At the r2SCAN level, monoclinic As3 Rh4 Sn1 (Pm, #6) shows a mean interband ε2 from 800 to 2500 nm of 23. At the r2SCAN level, Rb5Hg19 (I4/m) shows a volume of 31.5 Å³ per atom. According to r2SCAN, orthorhombic Ca1 In3 Ir2 (Cmcm, #63) has a mean Bader charge (Ca) of 1.37 e, a mean Bader charge (Ir) of -1.26 e and a mean Bader charge (In) of 0.38 e. At the r2SCAN+rVV10 level, monoclinic Br1 Cl1 Hg2 Se1 (C2/m, #12) shows a distance to the next valence band of 0.09 eV.